V_Cl[0] in Ag2PbMnCl6 (R-3) (30-atom cell) was studied in PBEsol, where its total spin magnetic moment of the cell equals 14 μ_B and its largest on-site spin moment equals 4.419 μ_B. A neutral Al vacancy (site 2 of 2) in In3GaAl2P6 (Pm) (24-atom cell) was studied in r2SCAN (remark: doubtful: the moment doesn't fit the electron count, so bands are partly filled on this k-mesh), where its total spin magnetic moment of the cell equals 1.277 μ_B and its largest on-site spin moment equals 0.317 μ_B. Within LDA, Pb_In in AgInTe2 (Pna21) (1 in 8) (remark: doubtful: the moment doesn't fit the electron count, so bands are partly filled on this k-mesh) is found to have a total spin magnetic moment of the cell of 0.560 μ_B and a largest on-site spin moment of 0.117 μ_B. W substituting for As (6-fold site) in α-As2Te3 (C2/m) (1 in 12) was studied in DSH (remark: doubtful: the run may have ended in a false, metastable or unconverged electronic or spin state), where its total spin magnetic moment of the cell equals 1 μ_B and its largest on-site spin moment equals 0.968 μ_B. Within PBEsol+U, Fe_Cd in hawleyite (CdS) (1 in 16) is found to have a total spin magnetic moment of the cell of 4.029 μ_B and a largest on-site spin moment of 3.423 μ_B. Sr_Na in NaTl2MnCl6 (I4/m) (1 in 5) was studied in r2SCAN, where its total spin magnetic moment of the cell equals 21 μ_B and its largest on-site spin moment equals 3.944 μ_B. Within r2SCAN, Sn substituting for As in Na3AlAs2 (Ibam) (1 in 16) is found to have a total spin magnetic moment of the cell of 1 μ_B and a largest on-site spin moment of 0.246 μ_B. Within r2SCAN, a neutral O vacancy (site 1 of 2) in Ca3RuO6 (R-3) (40-atom cell) is found to have a total spin magnetic moment of the cell of 10 μ_B and a largest on-site spin moment of 1.611 μ_B. H_i[0] in CdCrF6 (R-3) (32-atom cell) was studied in PBEsol, where its total spin magnetic moment of the cell equals 9 μ_B and its largest on-site spin moment equals 1.942 μ_B. Within LDA, Ru_Ga in β-GaSe (1 in 16) (remark: doubtful: the moment doesn't fit the electron count, so bands are partly filled on this k-mesh) is found to have a total spin magnetic moment of the cell of 0.778 μ_B and a largest on-site spin moment of 0.411 μ_B. A neutral Ba interstitial in BaHAt (P4/nmm) (24-atom cell) was studied in PBEsol+SOC (remark: doubtful: the moment doesn't fit the electron count, so bands are partly filled on this k-mesh), where its total spin magnetic moment of the cell equals 1.826 μ_B, its largest on-site spin moment equals 0.128 μ_B and its maximum absolute site-resolved orbital moment m_orb equals 0.012 μ_B. Within TASK, Pb_In (site 1 of 4) in In4Al3As6Sb (Cm) (1 in 12) (remark: doubtful) is found to have a total spin magnetic moment of the cell of 0.250 μ_B and a largest on-site spin moment of 0.026 μ_B.